We ran GFN1-xTB (tight binding) on ordered W0.25Mo0.75S0.75Se1.25 [P3m1, no. 156] ((0001) biaxial strain, ε = +3%) and found that its mh* (harmonic average over directions) is 1.171 m_0, its strain energy is 17.65 meV atom⁻¹ and its mean in-plane stress σ∥ (positive = tensile) is 4.797 GPa.
We ran DFT (PBE) on lanthanum yttrium gallium oxide (LaYGa2O6) [R32, no. 155] (at 15 gigapascals) (remark: doubtful) and found that its mh* (harmonic average over directions) is 1.579 m_0.